Simulation summary

H atom transfer from adsorbed CF₃CHCHC(CF₃)O to the Al-terminated θ-CuAl₂(001) surface, leaving CF₃CCHC(CF₃)O*; r2SCAN+rVV10//rev-vdW-DF2 (remark: the same calculation in rev-vdW-DF2 missed its lab check); intrinsic activation energy of the surface step, from the adsorbed reactant 1.52 eV; apparent activation energy relative to the gas-phase reactant -1.98 eV
amorphous In-Zn oxide (In:Zn = 1:3), O atom (neighbours Zn at 1.87 Å (which has 4 O), Zn at 1.96 Å (4 O), In at 2.03 Å (5 O)), defect-free, quenched sample 3, 1 eV broadening, energy scale calibrated to ZnO's measured peak; r2SCAN with half a core hole (remark: such values missed their lab check; a learned potential made the glass); onset energy of the oxygen K-edge NEXAFS spectrum at the 0.25 Mb level 530.77 eV; center of gravity of the O K-edge absorption from 528 to 548 eV 538.81 eV; energy position of peak 1 of 4 in the O K-edge X-ray absorption near-edge structure 533.9 eV; energy of the 2nd of 4 maxima in the oxygen K-edge X-ray absorption spectrum 537.2 eV; energy of the 3rd of 4 absorption maxima at the oxygen K edge 541.5 eV; O K-edge XANES peak energy (peak 4 of 4) 545.5 eV
clean Si-Co-Si trilayer-terminated CoSi₂(111), C atom (in C6H18N3Sn; bonded to 3 H and N; one of 6 alike) of reacted Sn(NMe2)4 (split into C6H18N3Sn (on Co and Si) and C2H6N (on Si)), at a coverage of 0.91/nm²; r2SCAN ΔSCF on r2SCAN+rVV10 geometries (remark: its lab check passed, but had no case like this; other products may be lower); C 1s XPS peak position on a Fermi-referenced binding-energy scale calibrated with one measured line 285.56 eV
a free-standing (011) film of 8 cation layers cut from monoclinic (P21/c) HfO2, 1×2 cell, bare; r2SCAN+rVV10 (remark: not checked against measurements); tensile (+) or compressive (−) surface stress along the cell's 5.09 Å axis -1.66 N/m; surface stress perpendicular to the 5.09 Å cell edge (tensile positive) 2.10 N/m; shear surface stress along the 5.09 Å cell edge (absolute value) 0.31 N/m
splitting of W(CO)₃* into W(CO)₂* and CO* on the tetragonal WSi₂(112) surface with silicon as the outermost layer; optB88-vdW//rev-vdW-DF2 (remark: the same calculation in rev-vdW-DF2 missed its lab check); intrinsic activation energy of the surface step, from the adsorbed reactant 0.78 eV
α-cristobalite SiO₂(101) with single silanols (one OH per surface Si) at 4.9 per nm², reaction O-MoCl4* + H2O → O-MoCl3(OH)* + HCl (co-reactant's ligand exchange; following O-H* + MoCl5 → O-MoCl4* + HCl; the grafted Mo is bonded to one O of the surface), 1.63 nm² slab cell; RPBE//r2SCAN+rVV10 (remark: r2SCAN+rVV10 missed its lab check on barriers; a lower path may exist); energy barrier measured from the adsorbed state 0.86 eV; transition-state energy relative to the separated reactants 0.48 eV; Ea,rev (from adsorbed products) 0.38 eV; ΔE‡_overall, largest rise from any state to a subsequent one, desorption step included 0.86 eV
H-covered Si(001)-2×1, strained by −3.0% in its plane, reaction H* + H* → H2(g) (recombinative desorption) with one atom from each of two neighbouring top atoms that aren't dimerised (SiH-H and SiH-H), 2.22 nm² cell; transition-state theory on r2SCAN+rVV10 (remark: this method missed its lab check on barriers; a lower path may exist); log10 of k in 1/s for the activated step at a temperature of 400 °C -6.0; log10 of k in 1/s for the activated step at a temperature of 600 °C -1.5; log10 of k in 1/s for the activated step at a temperature of 800 °C 1.3; log10 of k in 1/s for the activated step at a temperature of 1000 °C 3.3
GaInO₄Zn (space group R3m, No. 160), Si incorporated on the In sublattice; HSE06 hybrid DFT (remark: a further charge may be stable; this method missed its lab check); highest stable charge q 1 e; lowest charge state that is stable 0.00 e
Hf(NEtMe)4 adsorbed on bare α-MoO3(010), coverage 0.77 per nm², intact; HSE06-D3//r2SCAN+rVV10 (remark: not checked against measurements; the program warned about an electronic state; the gap nearly closes, so it's sensitive to the cell and method); Ead (negative values indicate attraction to the surface) -1.36 eV
an isolated pair of neutral H and V atoms, lowest electronic state found, spin-unrestricted; scalar-relativistic Hartree-Fock (remark: unlike r2SCAN's); difference between the numbers of majority- and minority-spin electrons at 0.45 Å 2; difference between the numbers of majority- and minority-spin electrons at 0.5 Å 2; difference between the numbers of majority- and minority-spin electrons at 0.6 Å 2; difference between the numbers of majority- and minority-spin electrons at 0.7 Å 2
PtAl2 (space group Fm-3m), cleavage on the (100) plane, fluorite-type structure, cut between atomic planes 1.47 Å apart, with Pt outermost on one side and Al on the other; r2SCAN meta-GGA; energy per unit area to pull the two half-crystals rigidly apart by 1.05 Å 1.911 J/m2; energy per unit area to pull the two half-crystals rigidly apart by 1.4 Å 2.549 J/m2; energy per unit area to pull the two half-crystals rigidly apart by 1.9 Å 3.175 J/m2; energy per unit area to pull the two half-crystals rigidly apart by 2.6 Å 3.631 J/m2; energy per unit area to pull the two half-crystals rigidly apart by 3.6 Å 3.861 J/m2; ideal work of separation (rigid, fully separated) 3.930 J/m2
the gas-phase dissociative ionization e⁻ + Zr(OiPr) → Zr + OiPr⁺ (rearranged) + 2 e⁻; B2GP-PLYP-D3(BJ)//ωB97X-D3(BJ) (remark: not checked against measurements; spin-contaminated; an atom's spin-orbit lowering may be too small); thermochemical onset at 0 K 10.55 eV
Ni (space group Fm-3m), interstitial F, ferromagnetic, most stable site, F next to 4 Ni, F taken from F2 gas; r2SCAN on rescaled RPBE geometries (remark: not checked against measurements; this functional tends to overestimate metals' moments); dissolution energy neglecting zero-point vibrations 1.10 eV; E_sol incl. RPBE ZPE 1.15 eV
the gas-phase dissociative electron attachment e⁻ + GeHMeCl → GeHCl⁻ + CH3; PBE0-D3(BJ)//ωB97X-D3(BJ) (remark: not checked against measurements); thermochemical onset at 0 K 0.49 eV
TiCl₄ on the fluorinated α-Al₂O₃ (1-102) face with 8.2 on-top F and 8.2 bridging F per square nanometre, coverage 0.82 per nm², reacted: split into TiCl3 (on F) and Cl (on Al), 1 Ti-Cl bond opened; rev-vdW-DF2//r2SCAN+rVV10 (remark: not checked against measurements; the surface is metastable, as it has a lower form; other products may be lower); reactive adsorption energy relative to the gas-phase molecule (negative = exothermic) -2.04 eV
gas-phase reaction AlBr → Al + Br; ωB97M-V//PBE0-D3(BJ) (remark: not checked against measurements); bond dissociation enthalpy at 298 K 439.8 kJ/mol; reaction Gibbs energy, ΔrG, at T = 298 K and p = 1 bar 410 kJ/mol; reaction Gibbs energy, ΔrG, at T = 500 K and p = 1 bar 390 kJ/mol; reaction Gibbs energy, ΔrG, at T = 700 K and p = 1 bar 369 kJ/mol
amorphous In-Ga-Zn-O (In:Ga:Zn = 10:1:1), O atom (neighbours In at 2.15 Å (which has 3 O), In at 2.17 Å (5 O), In at 2.19 Å (5 O), In at 2.37 Å (6 O); 2.45 Å from the defect) at an O vacancy (charge 0; the missing O was bonded to 3 In; nearest metals In at 1.5 Å, In at 1.9 Å, In at 2.6 Å, In at 3.0 Å and In at 3.5 Å), spectral broadening 1 eV, measured ZnO peak used as the energy calibration standard; r2SCAN with a full core hole (remark: such values missed their lab check; a learned potential made the glass); onset energy of the oxygen K-edge NEXAFS spectrum at the 0.25 Mb level 531.27 eV; center of gravity of the O K-edge absorption from 528 to 548 eV 538.11 eV; energy position of peak 1 of 3 in the O K-edge X-ray absorption near-edge structure 533.5 eV; energy of the 2nd of 3 maxima in the oxygen K-edge X-ray absorption spectrum 538.4 eV; energy of the 3rd of 3 absorption maxima at the oxygen K edge 547.0 eV
La/Ta co-doped tetragonal ZrO₂ (P42/nmc) with 6.25% La and 6.25% Ta on the cation sites, film constrained in plane to the (001) net of the polar phase, biaxially strained by +2%, own lowest-energy orientation, alloy modeled by one Zr₂₈La₂Ta₂O₆₄ SQS; DFT (PBEsol) (remark: not checked against measurements; the tetragonal cell is distorted, and is tetragonal only on average); average high-frequency dielectric constant ε∞ 5.44
gaseous ZnH(OH), name: hydrido(hydroxo)zinc; ωB97M-V//ωB97X-D3(BJ); O 2p component of the MO emptied upon vertical ionization 95 %; RMS radius of the vertically ionized orbital 1.0 angstrom
amorphous In-Ga mixed oxide with a molar In-to-Ga ratio of 1:1, Ga atom (bonded to 4 O and 1 H; to 4 O without the defect; 2.05 Å from the defect) at interstitial H (charge -1; as H on metal; nearest metals In at 1.8 Å, Ga at 2.1 Å, In at 2.3 Å, Ga at 3.3 Å and In at 3.4 Å); r2SCAN meta-GGA (remark: such values missed their lab check; a learned potential made the glass; usually not the lowest form at this charge); ⁷¹Ga C_Q -21.2 MHz; EFG asymmetry parameter η 0.46
a single Au adatom on bare TiN(111), ending in Ti; rev-vdW-DF2 (remark: the program warned about an electronic state); dTS(ad–Ti), shortest, lowest-barrier hop 2.58 angstrom; transition-state height above the clean surface's topmost atom, for the lowest-barrier hop 2.05 angstrom; net Bader charge at the saddle point of the lowest-energy hopping path -0.84 e; abs(μ_spin) on the adatom (Hirshfeld, easiest-hop saddle) 0.10 μB
the gas-phase dissociative electron attachment e⁻ + ZnCl2(OH2) → ZnCl(OH2)⁻ (as loosely held pieces) + Cl; B2GP-PLYP-D3(BJ)//ωB97X-D3(BJ) (remark: not checked against measurements); thermochemical onset at 0 K 2.32 eV
*CH₃CCH → *CH₃CC + *H over Mo(111); harmonic transition-state theory on rev-vdW-DF2 (remark: this method missed its lab check on barriers); log10 of the forward rate coefficient in s⁻¹ at 200 °C 8.6; log10 of the forward rate coefficient in s⁻¹ at 300 °C 9.5; log10 of the forward rate coefficient in s⁻¹ at 400 °C 10.1; log₁₀(k_−1/s⁻¹), reverse step, per site with θ = 1 for each reacting adsorbate, T = 300 °C 5.3; reactive sticking coefficient at 300 °C (log10) 0.0
reaction H2* + F* → HF* + H* on Si/Ti-terminated C54-TiSi2(131) (axes a < b < c); optB88-vdW//rev-vdW-DF2 (remark: the same calculation in rev-vdW-DF2 missed its lab check); E_act vs. separately adsorbed reactants 1.63 eV